Computed values

Calculations on Ti8Al4CN3 (P-3m1) with r²SCAN yield a lattice constant a of 3.000 Å and a lattice constant c of 27.28 Å.
Calculations on Al2In2P3As (Cm, no. 8) with r²SCAN yield a lattice constant a of 7.012 Å, a lattice constant b of 4.049 Å, a lattice constant c of 13.50 Å, a density of 3.973 g/cm³, a mean distance to the nearest neighbour of 2.443 Å and a mean distance from As to its 4 nearest neighbours of 2.532 Å.
Calculations on a neutral Zr antisite on the Sn site (Zr_Sn) in a sheet of SnTiZrS6 (cell size N_atoms = 36) with HSE06 yield a calculated widest gap near the Fermi level of 1.409 eV and a calculated gap between filled and empty levels of 1.409 eV.
With BEEF-vdW, we obtain for TaS2 (R-3m) a density of states within about 0.4 eV of the Fermi level of 0.454 states/eV per atom.